First-principles data

With RPBE//rev-vdW-DF2, we obtain for the surface reaction CH3CH2OH(ads) → CH3CHOH(ads) + H(ads) on Rh(111) precovered with 1.9 ethylcyclopentadienyl groups per nm² (1.57 nm² cell) (remark: it binds differently on the clean surface; the clean surface's cell may differ in width) a transition-state energy relative to that on the clean surface, both referenced to the gas phase of 0.05 eV.
With RPBE//rev-vdW-DF2, we obtain for the reaction CH3OH* → CH3* + OH* on Mo(110) precovered with 1.1 PhMe per nm² (1.75 nm² cell) (remark: the clean surface's cell may differ in width) a transition-state energy relative to that on the clean surface, both referenced to the gas phase of -0.16 eV.
Calculations on Ru(CO)4(ads) → Ru(CO)3(ads) + CO(ads) on H-covered Ru(0001), initial H coverage 9.8 atoms nm⁻² (1.02 nm² cell) with rev-vdW-DF2 (remark: this method missed its lab check on clean surfaces' barriers; the clean surface's value is doubtful) yield a transition-state energy relative to that on the clean surface, both referenced to the gas phase of 0.56 eV.
Calculations on the surface reaction Si3H8* → SiH3SiHSiH3* + H* over CoSi(100) (Co/Si termination) at a Me-amd coverage of 3.2 per nm² (1.56 nm² cell, Me-amd: N,N'-dimethylacetamidinate) with optB88-vdW//rev-vdW-DF2 (remark: the same calculation in rev-vdW-DF2 missed its lab check on clean surfaces' barriers; the layer has a lower arrangement that the search missed; the barrier may be far too high, as the path may not begin at the reactant's lowest pose; the clean surface's cell may differ in width; the clean surface's value is doubtful) yield a transition-state energy relative to that on the clean surface, both referenced to the gas phase of 3.56 eV.
With RPBE//rev-vdW-DF2, we obtain for the decomposition of adsorbed SiH3CH3 to adsorbed SiH2CH3 and adsorbed H on silicon-terminated C54 TiSi2(111) with 10.3 preadsorbed chlorine atoms per square nanometer (1.36 nm² cell) (remark: the layer has a lower arrangement that the search missed; the barrier may be too high, as the path starts above the reactants' lowest state; the surface itself rearranges; counts from the reactant's rearranged layer; the top may be too high, as its layer is in a higher form than the reactant's; may include a further rebuilding of the surface; it binds differently on the clean surface; the clean surface's value is doubtful) a transition-state energy relative to that on the clean surface, both referenced to the gas phase of 2.13 eV.
With rev-vdW-DF2, we obtain for the reaction Ir(MeCp)(cod)* → Ir(MeCp)* + cod* on Ir(111) precovered with 1.2 (MeCp) per nm² (1.61 nm² cell, cod: 1,5-cyclooctadiene) (remark: this method missed its lab check on clean surfaces' barriers; a lower path, on which other bonds change too, may exist; DFT didn't follow the whole path; it binds differently on the clean surface; the clean surface's value is doubtful) a transition-state energy relative to that on the clean surface, both referenced to the gas phase of 0.57 eV.
Calculations on the reaction Cu(P(CH3)3)(Cp)* → Cu(P(CH3)3)* + (Cp)* on Al-terminated θ-CuAl2(001) precovered with 16.4 H per nm² (1.83 nm² cell) with r2SCAN+rVV10//rev-vdW-DF2 (remark: the same calculation in rev-vdW-DF2 missed its lab check on clean surfaces' barriers; the saddle has no imaginary mode on a rigid slab; the surface itself rearranges; may include a further rebuilding of the surface) yield a transition-state energy relative to that on the clean surface, both referenced to the gas phase of 0.86 eV.
Calculations on Si3H8* ⟶ SiH3SiH2* + SiH3* on Ni/Si-terminated NiSi(111) with a Cp areal density of 1.9 per nm² (1.54 nm² cell) with RPBE//rev-vdW-DF2 (remark: the clean surface's cell may differ in width) yield a transition-state energy relative to that on the clean surface, both referenced to the gas phase of 0.26 eV.
Calculations on H2* → 2 H* on the (111) facet of Al3Sc, Al/Sc-terminated and precovered with 4.3 N(CH3)2 per nm² (1.16 nm² cell) with rev-vdW-DF2 (remark: this method missed its lab check on clean surfaces' barriers; it binds differently on the clean surface) yield a transition-state energy relative to that on the clean surface, both referenced to the gas phase of 0.02 eV.
With rev-vdW-DF2, we obtain for the surface reaction Si2Cl6* → SiCl2SiCl3* + Cl* on the (100) face of δ-Ni2Si (lattice axes ordered b < a < c) with Ni termination and 22.9 preadsorbed Ni per nm² (1.05 nm² cell) (remark: this method missed its lab check on clean surfaces' barriers; the saddle is mainly another motion than the bond's breaking; the clean surface's value is doubtful) a transition-state energy relative to that on the clean surface, both referenced to the gas phase of -0.35 eV.
Calculations on the elementary step SiHCl3* → SiHCl2* + Cl* on the Si termination of Mo3Si(110) at 5.9 nm⁻² I precoverage (1.35 nm² cell) with rev-vdW-DF2 (remark: this method missed its lab check on clean surfaces' barriers; the layer rearranges into a higher form than its reference, and a lower one may exist; only an estimate, as no saddle converged; it binds differently on the clean surface; the clean surface's value is doubtful) yield a transition-state energy relative to that on the clean surface, both referenced to the gas phase of 2.11 eV.
Calculations on the reaction Ni(Me-amd)2* → Ni(Me-amd)* + Me-amd* on Al/Ni-terminated NiAl(110) precovered with 2.4 Me-amd per nm² (1.64 nm² cell, Me-amd: N,N'-dimethylacetamidinate) with RPBE//rev-vdW-DF2 (remark: the barrier may be far too high, as the path may not begin at the reactant's lowest pose; the saddle has no imaginary mode on a rigid slab; it binds differently on the clean surface) yield a transition-state energy relative to that on the clean surface, both referenced to the gas phase of 4.10 eV.